{"formula": "orthorhombic TaVNb2W2C6", "sg": "Amm2", "xc": "WC", "remark": "doubtful: it includes the strain energy of another functional's geometry", "energy of mixing from TaNbWC3 and VNbWC3 in the I4mm structure [meV/atom]": 4.934}